amorphous InGaZnO4, 24 Ga atoms, defect-free, melt-quenched sample 5 by LAK on r2SCAN geometries (remark: such values missed their lab check; a learned potential made the glass) => average absolute nuclear quadrupole coupling constant C_Q of ⁷¹Ga across all sites 16.7 MHz, site-averaged magnitude of the ⁷¹Ga NMR quadrupolar coupling C_Q (18 sites with 4 O in the first coordination shell) 16.5 MHz, site-averaged magnitude of the ⁷¹Ga NMR quadrupolar coupling C_Q (5 sites with 5 O in the first coordination shell) 19.1 MHz